First-principles data

r2SCAN+D3(BJ) predicts that a neutral hydrogen interstitial (H_{i}) in AlBN2 (Pmc2_1, #26) (64-atom host supercell) has a cell spin magnetic moment of 1 Bohr magnetons and a maximum site-projected spin moment of 0.161 Bohr magnetons. GGA-PBE predicts that zinc replacing aluminum (ZnAl) (6-fold site) in Ga2Al2SiO8 (Cm, #8) (substituted fraction x = 1/4) (remark: doubtful) has a cell spin magnetic moment of 0.999 Bohr magnetons. LDA gives a neutral gallium vacancy (VGa) in a sheet of GaSe (gallium selenide) (64-atom host supercell) a cell spin magnetic moment of 0.990 Bohr magnetons and a maximum site-projected spin moment of 0.232 Bohr magnetons. GGA-PBEsol gives N substituting for O (3-fold site) in Cs2PbO3 (Cmcm) (8.33% N) a cell spin magnetic moment of 1 Bohr magnetons. GGA-PBE gives niobium replacing tellurium (NbTe) in Rb2TeSe4 (C2/m, #12) (with 25% niobium) a cell spin magnetic moment of 0.999 Bohr magnetons and a maximum site-projected spin moment of 0.699 Bohr magnetons. GGA-PBE predicts that In substituting for Sn in SrSnS3 (Pnma) (1 in 8) (remark: doubtful) has a cell spin magnetic moment of 0.189 Bohr magnetons and a maximum site-projected spin moment of 0.055 Bohr magnetons. r²SCAN predicts that a neutral copper interstitial (Cu_{i}) in ScGaO3 (scandium gallium oxide) (Cm, #8) (30-atom host supercell) has a cell spin magnetic moment of 1 Bohr magnetons and a maximum site-projected spin moment of 0.236 Bohr magnetons. PBE+D3 gives antimony replacing selenium (SbSe) (site 1 of 3) in ordered SnS1.25Se0.75 (P1, #1) (substituted fraction x = 1/6) (remark: doubtful) a cell spin magnetic moment of 0.222 Bohr magnetons and a maximum site-projected spin moment of 0.090 Bohr magnetons.